Calculated properties

Formula & System & Theory & Remark & E(-/2-) - E$_{VBM}$ [eV] & E$_{CBM}$ - E(-/2-) [eV] \\
\hline
C40 molybdenum disilicide & point defect O$_{Si}$ & r²SCAN with HSE06 band edges + a hydrogenic model with r²SCAN's band mass & an unsure finite-size correction; a charge may not be stable; a less sure level; this method missed its lab check & 0.01 & 0.53 \\